First-principles data

* gas-phase dissociative electron attachment e⁻ + Pd(OH)(Me-amd) → Pd(Me-amd) + OH⁻, Me-amd: N,N'-dimethylacetamidinato: B2GP-PLYP-D3(BJ)//ωB97X-D3(BJ) (remark: not checked against measurements) reaction threshold energy from thermochemistry at 0 K 1.31 eV
* the gas-phase ligand exchange IrCl3 + SiH3N(CH3)2 → Ir(N(CH3)2)Cl2 + SiH3Cl: PW6B95-D3(BJ)//ωB97X-D3(BJ) (remark: not checked against measurements; strong spin-orbit coupling is left out) enthalpy of activation at 298 K (singlet pathway, from separated reactants) -55.9 kJ mol⁻¹
* cubic La2O3 (Ia-3), boron atom occupying an oxygen lattice site, growth conditions chosen to minimise the dopant's formation energy, chemical potentials of -0.77 eV (B) and -6.12 eV (O) referenced to the elements: r2SCAN with HSE06 band edges (remark: not checked against measurements) defect formation energy ΔH_D,q (q = +4, E_F = E_V) -11.50 eV, defect formation energy ΔH_D,q (q = +3, E_F = E_V) -8.29 eV, defect formation energy ΔH_D,q (q = +2, E_F = E_V) -4.96 eV, defect formation energy ΔH_D,q (q = +1, E_F = E_V) -0.89 eV, defect formation energy ΔH_D,q (q = 0, E_F = E_V) 2.93 eV, defect formation energy ΔH_D,q (q = -1, E_F = E_V) 7.09 eV
* the reaction Al(C2H5)(dmap)* → Al(C2H5)* + dmap* on Al-terminated NiAl(100), dmap: 1-dimethylamino-2-propoxide: harmonic transition-state theory on r2SCAN+rVV10//rev-vdW-DF2 (remark: the same calculation in rev-vdW-DF2 missed its lab check on barriers) log10(k_f/s⁻¹) at 200 °C 7.3, log10(k_f/s⁻¹) at 300 °C 8.3, log10(k_f/s⁻¹) at 400 °C 9.0, log10 of the reverse reaction rate per site in s⁻¹ at unit coverages and 300 °C 5.1
* wurtzite AlN, yttrium atom occupying an aluminum lattice site neighboring a scandium atom occupying an aluminum lattice site, charge -1, spin 1/2, about C1 symmetry, nucleus: Sc with 4 N at 2.04 to 2.11 Å, part of the defect and with the most spin: DD-PBE0 on HSE06 geometries (remark: not checked against measurements; the sign means little, as η is near 1) ⁴⁵Sc quadrupolar coupling constant C_Q -16.8 MHz
* bare w-ZnO(10-10), surface Zn atom (bonded to 3 O, and to C of the adsorbate; 0.2 Å above the adsorbate-free surface's top heavy atom) beside the adsorbed product of the step ZnEt2 → ZnEt* + Et*, adsorbed at an areal density of 0.75/nm²: PBEsol ΔSCF on r2SCAN+rVV10 geometries (remark: its lab check passed, but had no case like this; its calibration, in a metal, may not carry over; the product may have lower forms) Zn 2p3/2 binding energy (referenced to the vacuum level of the adsorbate-free surface, calibrated to one measured line) 1025.91 eV
* GaN(0001), with three F for every four top Ga atoms, reaction Ga* + F* + CH3OH(g) → Ga(OCH3)* + HF(g) at a top Ga atom (originally bonded to 3 N and 3 F), 1.40 nm² cell: r2SCAN+rVV10 (remark: not checked against measurements; the polar slab has an unscreened field) ΔE_uptake of the ligand -0.24 eV
* HfO4Si (I41/amd), yttrium atom occupying a hafnium lattice site neighboring a fluorine atom occupying an oxygen lattice site, charge +1, spin 1/2, about Cs symmetry, nucleus: O with 1 Si at 1.60 Å and 2 Hf at 2.14 to 2.30 Å, 2.66 Å from the atom with the most spin, mean of 2 alike: r2SCAN on HSE06 geometries (remark: the sign means little, as η is near 1) ¹⁷O quadrupole coupling constant -2.07 MHz
* α-Al2O3, ruthenium atom occupying an aluminum lattice site, charge -2, spin 1/2, about C1 symmetry, nucleus: O with 4 Al at 1.84 to 2.02 Å, 4.77 Å from the atom with the most spin: DFT-HSE06 (remark: this charge is never the stable one) smallest-magnitude principal value of the ¹⁷O hyperfine tensor -5.03 MHz, ¹⁷O principal hyperfine coupling constant (middle by magnitude) -5.06 MHz, largest-magnitude principal value of the ¹⁷O hyperfine tensor -7.14 MHz, core correction A_1c to the ¹⁷O Fermi-contact hyperfine coupling 0.38 MHz
* N_i in the amorphous HfO2 plus amorphous SiO2 stack between TiN(001) electrodes, with an excess O areal density of 1.7 nm⁻², in the electrode's outer plane at interface 2 (with the amorphous SiO2), 8.6×10¹³ per cm²: DFT-PBEsol (remark: one site in one model) net Bader charge of the N atom -1.12 e
* Si2H6(ads) on NbSi2(10-12) with Si termination and a precoverage of 13.7 Si/nm², slab cell with a surface area of 1.53 nm²: r2SCAN+rVV10//rev-vdW-DF2 (remark: the same calculation in rev-vdW-DF2 missed its lab check on clean surfaces; an adsorbed state may be short-lived; it may split as it lands; the layer has a lower arrangement that the search missed; it binds differently on the clean surface) E_ads − E_ads(clean surface), positive if weaker 0.58 eV
* one Ni adatom at the triangular-microfaceted B step of the Ag(111) surface: RPBE (remark: the same calculation in r2SCAN+rVV10 missed its lab check on barriers) upper-terrace diffusion barrier (hopping) 0.048 eV, migration barrier along the step bottom, by hopping 0.281 eV, step-down diffusion barrier via the hopping mechanism, relative to the upper-edge site 0.424 eV, ESB for a descending hop (descent transition state relative to terrace transition state) 0.348 eV, exchange barrier for interlayer transport down the step, measured from the upper-edge site 0.043 eV, ES barrier for descent by exchange, E_saddle(step) − E_saddle(terrace) -0.032 eV
* ceria (CeO2) (Fm-3m), Li on Ce's site, in the growth that favours it most, with chemical potentials relative to the elements of -2.42 eV for Li and -8.97 eV for Ce: r2SCAN with HSE06 band edges (remark: not checked against measurements) defect formation energy ΔH_D,q (q = +1, E_F = E_V) 3.45 eV, defect formation energy ΔH_D,q (q = 0, E_F = E_V) 4.30 eV, defect formation energy ΔH_D,q (q = -1, E_F = E_V) 5.84 eV, defect formation energy ΔH_D,q (q = -2, E_F = E_V) 7.86 eV, defect formation energy ΔH_D,q (q = -3, E_F = E_V) 8.86 eV, energy of defect formation with the Fermi level at the gap centre 3.42 eV
* adsorbate-free Al (111) facet, C atom (in C5H5; bonded to H and 2 C, and to Al of the surface) of the adsorbed product of the step RuCp2 → Ru(C5H5)* + C5H5*, adsorbed at an areal density of 0.91/nm²: PBEsol ΔSCF on r2SCAN+rVV10 geometries (remark: its lab check passed, but had no case like this; the product may have lower forms) C 1s core-level binding energy relative to E_F (calibrated against one experimental peak) 284.34 eV
* alpha-quartz O2Si, vacant silicon site neighboring a sulfur atom occupying an oxygen lattice site, charge -1, spin 1/2, about C1 symmetry, nucleus: O with 2 Si at 1.61 to 1.80 Å, part of the defect, 2.74 Å from the atom with the most spin: DFT-HSE06 (remark: this charge is never the stable one) smallest-magnitude principal value of the ¹⁷O hyperfine tensor 0.59 MHz, ¹⁷O principal hyperfine coupling constant (middle by magnitude) 2.50 MHz, largest-magnitude principal value of the ¹⁷O hyperfine tensor 2.82 MHz, core correction A_1c to the ¹⁷O Fermi-contact hyperfine coupling 0.28 MHz
* wurtzite AlN with In on 16.7% of the cation sites and La on 16.7% of the cation sites, stress-free, one quasi-random Al32In8La8N48 cell: DFT-PBEsol (remark: the same calculation in r2SCAN+rVV10 missed its lab check) ε∞ (E ⊥ c) 6.11, ε_zz^∞ (z ∥ c) 6.23